Simulation summary

| Formula | Space group | Functional | Remark | Result |
|---|---|---|---|---|
| KCdSbBr6 | P312 | PET-OMAD-S (machine-learned potential) | - | shear modulus (Hill average) 4.35 GPa; Young's modulus (Hill average) 11.71 GPa; elastic constant C11 26.70 GPa; elastic constant C12 15.60 GPa; elastic constant C13 9.14 GPa; elastic constant C33 10.70 GPa |
| CsLuScF7 | Amm2 | SevenNet-0 (machine-learned potential) | - | shear modulus (Hill average) 34.90 GPa; Young's modulus (Hill average) 90.04 GPa; highest zone-centre vibration of the computed cell 486.8 cm⁻¹; energy of mixing from CsSc2F7 and CsLu2F7 in the Cmmm structure 1.923 meV/atom; Poisson's ratio (Hill average) 0.290; longitudinal speed of sound in a polycrystal 4.876 km/s |
| Ta8Ge3C | P422 | MACE-MPA-0 (machine-learned potential) | - | shear modulus (Hill average) 92.46 GPa; Young's modulus (Hill average) 243.6 GPa; elastic constant C11 384.7 GPa; elastic constant C12 183.8 GPa; elastic constant C13 171.1 GPa; elastic constant C33 242.7 GPa |
| Al3NP2 | P63mc | PET-OMAD-S (machine-learned potential) | - | shear modulus (Hill average) 43.03 GPa; Young's modulus (Hill average) 112.7 GPa; elastic constant C11 145.3 GPa; elastic constant C12 67.95 GPa; elastic constant C13 65.80 GPa; elastic constant C33 206.9 GPa |
| LiIrBi2O6 | R3 | MACE-MPA-0 (machine-learned potential) | - | shear modulus (Hill average) 27.06 GPa; Young's modulus (Hill average) 65.98 GPa; elastic constant C11 113.0 GPa; elastic constant C12 56.11 GPa; elastic constant C13 12.22 GPa; elastic constant C33 37.66 GPa |
| InAlBP3 | Pmn21 | PET-OMAD-S (machine-learned potential) | - | shear modulus (Hill average) 49.22 GPa; Young's modulus (Hill average) 124.8 GPa; Poisson's ratio (Hill average) 0.267; Vickers hardness (empirical estimate) 7.433 GPa; longitudinal speed of sound in a polycrystal 6.472 km/s; transverse speed of sound in a polycrystal 3.647 km/s |
| K3H3BrCl2I3 | P1 | DFT-PBEsol | - | shear modulus (Hill average) 2.64 GPa; Young's modulus (Hill average) 6.95 GPa; highest zone-centre vibration of the computed cell 1876 cm⁻¹; energy of mixing from KHClI and KHBrI in the Pm structure 0.085 meV/atom; Poisson's ratio (Hill average) 0.317; longitudinal speed of sound in a polycrystal 1.993 km/s |
| LaLuV2O8 | I-4m2 | DFT-PBEsol | - | shear modulus (Hill average) 43.58 GPa; Young's modulus (Hill average) 117.4 GPa; elastic constant C11 225.0 GPa; elastic constant C12 45.45 GPa; elastic constant C13 83.30 GPa |
| MgYNiCu | F-43m | MACE-MPA-0 (machine-learned potential) | - | shear modulus (Hill average) 15.13 GPa; Young's modulus (Hill average) 42.18 GPa; elastic constant C11 100.6 GPa; elastic constant C12 49.39 GPa; elastic constant C44 10.48 GPa; Poisson's ratio (Hill average) 0.394 |
| Ca2Rh6GaSnGe2 | P-6m2 | SevenNet-0 (machine-learned potential) | - | shear modulus (Hill average) 40.58 GPa; Young's modulus (Hill average) 110.6 GPa; elastic constant C11 166.5 GPa; elastic constant C12 101.7 GPa; elastic constant C13 116.6 GPa; elastic constant C33 238.2 GPa |
| SrLa2AlO | P4/mmm | MACE-MPA-0 (machine-learned potential) | - | shear modulus (Hill average) 36.74 GPa; Young's modulus (Hill average) 90.91 GPa; elastic constant C11 102.0 GPa; elastic constant C12 43.49 GPa; elastic constant C13 28.26 GPa; elastic constant C33 115.0 GPa |
| MgBi2O6 | P-31m | rev-vdW-DF2 | - | shear modulus (Hill average) 47.50 GPa; Young's modulus (Hill average) 123.5 GPa; elastic constant C11 209.0 GPa; elastic constant C12 108.8 GPa; elastic constant C13 63.42 GPa; elastic constant C33 110.3 GPa |
| BaMgCu2Si2 | P-3m1 | MACE-MPA-0 (machine-learned potential) | - | shear modulus (Hill average) 37.86 GPa; Young's modulus (Hill average) 94.41 GPa; elastic constant C11 127.9 GPa; elastic constant C12 37.63 GPa; elastic constant C13 32.18 GPa; elastic constant C33 103.5 GPa |
| GeAl2ZrO6 | P-3m1 | MACE-MPA-0 (machine-learned potential) | doubtful: it relaxed to a cell whose proportions differ from the given one's by over 8% | shear modulus (Hill average) 62.13 GPa; Young's modulus (Hill average) 164.9 GPa; elastic constant C11 211.1 GPa; elastic constant C12 118.8 GPa; elastic constant C13 131.2 GPa; elastic constant C33 254.3 GPa |
| Hg3BeSeTe3 | Pmm2 | PET-MAD-S 1.6+D3(BJ) (machine-learned potential) | - | shear modulus (Hill average) 16.69 GPa; Young's modulus (Hill average) 44.75 GPa; Poisson's ratio (Hill average) 0.340; longitudinal speed of sound in a polycrystal 3.042 km/s; transverse speed of sound in a polycrystal 1.496 km/s; elastic Debye temperature 161.2 K |
| RhZn2Al6 | P-62m | HISS | - | shear modulus (Hill average) 39.85 GPa; Young's modulus (Hill average) 105.3 GPa; elastic constant C11 225.2 GPa; elastic constant C12 68.02 GPa; elastic constant C13 53.68 GPa; elastic constant C33 123.7 GPa |
| LaYCu2O4 | P-3m1 | SevenNet-0 (machine-learned potential) | - | shear modulus (Hill average) 25.07 GPa; Young's modulus (Hill average) 69.74 GPa; elastic constant C11 146.7 GPa; elastic constant C12 69.96 GPa; elastic constant C13 81.55 GPa; elastic constant C33 220.8 GPa |
| Hf2Ta2C3N | Pmmm | PET-OMat-S (machine-learned potential) | - | shear modulus (Hill average) 186.2 GPa; Young's modulus (Hill average) 454.4 GPa; Poisson's ratio (Hill average) 0.220; longitudinal speed of sound in a polycrystal 6.175 km/s; transverse speed of sound in a polycrystal 3.699 km/s; elastic Debye temperature 536.3 K |
| CdZnSnO4 | Imma | DFT-PBEsol | - | shear modulus (Hill average) 53.77 GPa; Young's modulus (Hill average) 142.9 GPa; Poisson's ratio (Hill average) 0.329; longitudinal speed of sound in a polycrystal 5.600 km/s; transverse speed of sound in a polycrystal 2.830 km/s |
| SrMoF6 | P312 | AM05 | - | shear modulus (Hill average) 7.11 GPa; Young's modulus (Hill average) 19.79 GPa; elastic constant C11 31.16 GPa; elastic constant C12 24.45 GPa; elastic constant C13 32.86 GPa; elastic constant C33 64.64 GPa |
| Sc2RuAl | Fm-3m | PET-OMAD-S (machine-learned potential) | - | shear modulus (Hill average) 38.63 GPa; Young's modulus (Hill average) 104.0 GPa; elastic constant C11 146.0 GPa; elastic constant C12 96.65 GPa; elastic constant C44 52.18 GPa; Poisson's ratio (Hill average) 0.347 |
| MgHgSeTe | Cm | DFT-PBEsol | - | shear modulus (Hill average) 12.04 GPa; Young's modulus (Hill average) 33.00 GPa; highest zone-centre vibration of the computed cell 279.2 cm⁻¹; Poisson's ratio (Hill average) 0.370; longitudinal speed of sound in a polycrystal 3.163 km/s; transverse speed of sound in a polycrystal 1.436 km/s |
| Sr2YLuAg2Se6 | Cm | PET-MAD-S 1.6 (machine-learned potential) | - | shear modulus (Hill average) 25.34 GPa; Young's modulus (Hill average) 65.55 GPa; highest zone-centre vibration of the computed cell 200.8 cm⁻¹; energy of mixing from SrYAgSe3 and SrLuAgSe3 in the C2/m structure -0.069 meV/atom; Poisson's ratio (Hill average) 0.293; longitudinal speed of sound in a polycrystal 3.795 km/s |
| NaAlHf2O6 | R3 | HISS+SOC | - | shear modulus (Hill average) 98.35 GPa; Young's modulus (Hill average) 248.2 GPa; elastic constant C11 323.8 GPa; elastic constant C12 131.1 GPa; elastic constant C13 95.70 GPa; elastic constant C33 281.1 GPa |